Calculated properties

Crystal	Case	Theory	Remark	Result
Rh(111) with a terrace O coverage of 1.0 nm⁻²	etch step *Rh + *O → RhO(g) (the Rh is an adatom, and takes O from the terrace), 0.99 nm^2 surface supercell	r2SCAN+rVV10	its electronic state is in doubt; r2SCAN+rVV10's magnetism here may be an artefact	ΔZPE of the barrier -0.02 eV
bare tetragonal SrTiO3(001), SrO-ended	etch step *OH + *OH → *O + H2O(g) (H2O forming from OH and a neighbouring OH; once the site has reacted with 2 HBr), 1.21 nm² cell	r2SCAN+rVV10	the initial surface may have a lower form; the saddle covers only a later part of the step	ΔZPE of the barrier -0.10 eV
adsorbate-free ZrN(100)	etch step *NH + HCl(g) → Cl (on 1 Zr) + *NH-H (HCl splitting its H-Cl bond; once the site has reacted with 1 HCl), 1.36 nm^2 surface supercell	r2SCAN+rVV10	-	zero-point correction to the activation barrier from the adsorbed state -0.04 eV; zero-point contribution to the energy of the transition state above the separated reactants 0.01 eV; zero-point energy change upon adsorption prior to reaction 0.04 eV; zero-point contribution to the reaction energy, referenced to the separated reactants and taken to the product 0.21 eV
Ge(100)-(2×1), with one H on each dimer atom	reaction Ge-H* + InMe3 → Ge-InMe2* + CH4 (ligand exchange on a hydrogen-ended surface), 1.28 nm² cell	r2SCAN+rVV10	-	zero-point energy correction to the activation energy from the adsorbed state -0.02 eV; zero-point vibrational contribution to the energy of the activated complex, relative to the separated reactants 0.01 eV; ZPE shift of the initial-state adsorption energy (before reaction) 0.03 eV; zero-point correction to ΔE_rxn, from the separated reactants to the separated products 0.11 eV
six-coordinate site of α-AlF3(01-12)	ligand transfer F* + Hacac → acac* + HF, which hands acac to a top Al atom (originally bonded to 6 F), 1.92 nm^2 surface supercell	r2SCAN+rVV10	-	zero-point correction to the activation barrier from the adsorbed state -0.08 eV; zero-point contribution to the energy of the transition state above the separated reactants -0.03 eV; zero-point energy change upon adsorption prior to reaction 0.05 eV
(111) surface of silicon with every outermost atom terminated by a single hydrogen atom	etch step (*Si)GeH2F + HCl(g) → *SiH + GeH2ClF(g) (HCl breaking the last Ge-Si back bond), supercell cross-section 1.15 nm²	r2SCAN+rVV10	-	ZPE correction to the activation energy from the adsorbed state -0.07 eV; zero-point energy difference, transition state minus isolated reactants -0.02 eV; zero-point energy term in the adsorption energy of the pre-reaction complex 0.05 eV; change in zero-point energy from isolated reactants to isolated products 0.05 eV
adsorbate-free amorphous HfO2	etch step *OH + *OH → *O + H2O(g) (H2O forming from OH and a neighbouring OH; once the site has reacted with 2 HCl), 1.19 nm^2 surface supercell	r2SCAN+rVV10	one patch of a glass that a learned potential made; the initial surface may have a lower form	ΔZPE of the barrier -0.05 eV; ZPE correction to ΔEr to the separated products -0.11 eV
unpassivated, adsorbate-free Ge(001) surface, 2×1	reaction SiH3CH3(g) → SiH2CH3* + H* (dissociative adsorption; SiH2CH3 goes to the Ge atom and H to the B atom) at the two atoms of one dimer (bare Ge and bare B), periodic surface cell, 2.56 nm²	r2SCAN+rVV10	the saddle covers only a later part of the step; the saddle may be that of another motion	ZPE correction to the activation barrier, measured from the start of the path -0.01 eV; zero-point vibrational contribution to the energy of the activated complex, relative to the separated reactants 0.04 eV
α-cristobalite SiO2(101) with single silanols (one OH per surface Si) at 4.9 per nm²	reaction O-H* + SiMe3(OMe) → O-SiMe3* + MeOH (first ligand exchange), periodic surface cell, 1.63 nm²	r2SCAN+rVV10	-	zero-point energy correction to the activation energy from the adsorbed state -0.03 eV; zero-point vibrational contribution to the energy of the activated complex, relative to the separated reactants -0.02 eV; ZPE shift of the initial-state adsorption energy (before reaction) 0.01 eV; zero-point correction to ΔE_rxn, from the separated reactants to the separated products 0.01 eV
Si(001)-(2×1):H surface, apart from the reacting sites	reaction GeH3* + H* → GeH2* + H2(g) (elimination from an adsorbed fragment; the group's H leaves with the other site's H) at neighbouring atoms of two dimers in one row (Ge-GeH3 and Ge-H), periodic surface cell, 2.36 nm²	r2SCAN+rVV10	-	ZPE correction to the barrier -0.12 eV; ZPE correction to the reaction energy, with separated products as the final state -0.14 eV
Cl-covered Si(001)-2×1	reaction Sn (second layer) + Si (top layer) → Sn (top layer) + Si (second layer) (direct exchange between the top two layers; the two bonded atoms swap places directly, with no adatom or vacancy to help), 2.36 nm² cell	r2SCAN+rVV10	-	ZPE correction to the barrier -0.04 eV; change in zero-point energy on reaction -0.01 eV
AlN(10-10), with one NH2 on each top Al and one H on each top N	reaction N-H* + Hf(NMe2)4 → N-Hf(NMe2)3* + HNMe2 (first ligand exchange), 0.93 nm² cell	r2SCAN+rVV10	crowded by its periodic images	zero-point energy correction to the activation energy from the adsorbed state -0.13 eV; zero-point vibrational contribution to the energy of the activated complex, relative to the separated reactants -0.10 eV
β-Si3N4(0001) with mixed NH2 (6.0 per nm²) and NH (6.0 per nm²) termination	reaction N-ZrCl3* + NH3 → N-ZrCl2(NH2)* + HCl (co-reactant's ligand exchange; following N-H* + ZrCl4 → N-ZrCl3* + HCl; the grafted Zr is bonded to one N and three NH2 of the surface), periodic surface cell, 1.50 nm²	r2SCAN+rVV10	the saddle may be that of another motion	zero-point energy correction to the activation energy from the adsorbed state -0.15 eV; zero-point vibrational contribution to the energy of the activated complex, relative to the separated reactants -0.08 eV
clean Si(001)-2×1, with one P atom just under the site	reaction GeH4(g) → GeH3* + H* (dissociative adsorption) at the two atoms of one dimer (bare Si and bare Si), 2.36 nm² cell	r2SCAN+rVV10	-	zero-point energy correction to the activation energy from the adsorbed state -0.02 eV; zero-point vibrational contribution to the energy of the activated complex, relative to the separated reactants 0.01 eV; ZPE shift of the initial-state adsorption energy (before reaction) 0.02 eV; ΔE_ZPE of the product state, referenced to the separated reactants 0.06 eV
clean (110) face of InAs	reaction Be (adatom) + In (top layer) → Be (top layer) + In (adatom) (an adatom's exchange into the top layer), periodic surface cell, 1.57 nm²	r2SCAN+rVV10	-	ZPE correction to the barrier -0.02 eV; change in zero-point energy on reaction -0.01 eV
Re(0001) with a terrace Cl coverage of 1.0 nm⁻²	etch step *ReCl + *Cl → ReCl2(g) (the Re is an adatom, and takes Cl from the terrace), 1.05 nm^2 surface supercell	r2SCAN+rVV10	-	ΔZPE of the barrier -0.02 eV
hydrogen-terminated 4H-SiC (0001) with bilayer-height steps	reaction NH2(g) + H* → NH3(g) (abstraction by a radical) at a surface C atom at a step's edge, periodic surface cell, 2.62 nm²	r2SCAN+rVV10	-	zero-point energy correction to the activation energy from the adsorbed state -0.06 eV; zero-point vibrational contribution to the energy of the activated complex, relative to the separated reactants -0.02 eV; ZPE shift of the initial-state adsorption energy (before reaction) 0.04 eV; zero-point correction to ΔE_rxn, from the separated reactants to the separated products 0.11 eV
OH-terminated β-Ga2O3(010) with 5.8 terminal OH/nm² plus 5.8 bridging OH/nm²	reaction O-H* + Hf(NMe2)4 → O-Hf(NMe2)3* + HNMe2 (first ligand exchange), periodic surface cell, 1.37 nm²	r2SCAN+rVV10	other bonds change too	ZPE correction to the activation barrier, measured from the start of the path -0.07 eV; zero-point vibrational contribution to the energy of the activated complex, relative to the separated reactants -0.03 eV; zero-point correction to ΔE_rxn, from the separated reactants to the separated products 0.02 eV
HfF4(100)	ligand transfer F* + SiHCl(CH3)2 → Cl* + SiHF(CH3)2, which hands Cl to a top Hf atom (originally bonded to 6 F), 1.52 nm² cell	r2SCAN+rVV10	-	zero-point correction to the activation barrier from the adsorbed state -0.01 eV; zero-point contribution to the energy of the transition state above the separated reactants 0.03 eV; zero-point energy change upon adsorption prior to reaction 0.04 eV; change in zero-point energy from the separated reactants to the separated products 0.00 eV
fluorinated (10-10) facet of wurtzite-phase ZnO carrying 11.9 F per square nanometre	ligand transfer F* + Hhfac → hfac* + HF, which hands hfac to a top Zn atom (originally bonded to 4 F and 1 O), 1.34 nm^2 surface supercell	r2SCAN+rVV10	the saddle may be that of another motion; the surface is metastable, as it has a lower form	zero-point correction to the activation barrier from the adsorbed state 0.00 eV; zero-point contribution to the energy of the transition state above the separated reactants 0.01 eV
fluorinated α-Al2O3(0001), with 10.2 F per nm²	ligand transfer F* + AlCl(CH3)2 → Cl* + AlF(CH3)2, which hands Cl to a top Al atom (originally bonded to 2 O and 2 F), 1.37 nm² cell	r2SCAN+rVV10	the starting site has a lower form	zero-point correction to the activation barrier from the adsorbed state 0.00 eV; zero-point contribution to the energy of the transition state above the separated reactants 0.04 eV; zero-point energy change upon adsorption prior to reaction 0.04 eV; change in zero-point energy from the separated reactants to the separated products -0.01 eV
clean Mo(110) surface	etch step CF4(g) → CF3 (on 3 Mo) + F (on 3 Mo) (CF4 breaking its C-F bond), 1.12 nm^2 surface supercell	r2SCAN+rVV10	-	zero-point correction to the activation barrier from the adsorbed state -0.08 eV; zero-point contribution to the energy of the transition state above the separated reactants -0.07 eV; zero-point energy change upon adsorption prior to reaction 0.01 eV; zero-point contribution to the reaction energy, referenced to the separated reactants and taken to the product -0.09 eV
W(110) with a terrace F coverage of 8.0 nm⁻²	etch step *WOF2 + *F → WOF3(g) (the W is an adatom, and takes F from the terrace), 1.13 nm^2 surface supercell	r2SCAN+rVV10	the saddle may be that of another motion	ΔZPE of the barrier -0.02 eV
clean (110) face of InP	reaction CBr4(g) → CBr3* + Br* (dissociative adsorption; CBr3 goes to the P atom and Br to the In atom) at two top atoms that surface each other across a trough (bare In and bare P), periodic surface cell, 1.47 nm²	r2SCAN+rVV10	-	zero-point energy correction to the activation energy from the adsorbed state -0.04 eV; zero-point vibrational contribution to the energy of the activated complex, relative to the separated reactants -0.03 eV; ZPE shift of the initial-state adsorption energy (before reaction) 0.01 eV
bare monoclinic ZrO2(-111)	ligand transfer O* + NbCl5 → O-NbCl4* + Cl*, which hands Cl to a top Zr atom (originally bonded to 6 O), 1.33 nm² cell	r2SCAN+rVV10	-	zero-point correction to the activation barrier from the adsorbed state 0.00 eV; zero-point contribution to the energy of the transition state above the separated reactants 0.03 eV; zero-point energy change upon adsorption prior to reaction 0.03 eV; zero-point contribution to the reaction energy, referenced to the separated reactants and taken to the product 0.04 eV
H-covered Si(001)-(2×1) having one Ga atom as the nearest non-bonded neighbour of the reaction site among equivalent top-layer sites	reaction H* + H* → H2(g) (recombinative desorption) at neighbouring atoms of two dimers in one row (Si-H and Si-H), no Ga–H bond, A = 2.36 nm²	r2SCAN+rVV10	-	ZPE correction to the barrier -0.10 eV; ZPE correction to the reaction energy, with separated products as the final state -0.16 eV
clean strained Si(001)-(2×1), ε∥ = +1.5%	reaction As (second layer) + Si (top layer) → As (top layer) + Si (second layer) (direct exchange between the top two layers; the two bonded atoms swap places directly, with no adatom or vacancy to help), periodic surface cell, 2.44 nm²	r2SCAN+rVV10	a bare dimer is flat rather than buckled in some state; its electronic state is in doubt; on this stretched face a flat dimer may be lower	ZPE correction to the barrier -0.01 eV